compound	case	theory	cleavage energy [J m⁻²]
2H-gallium(II) sulfide	nanosheet, 1-layer	r²SCAN+D3(BJ)	0.27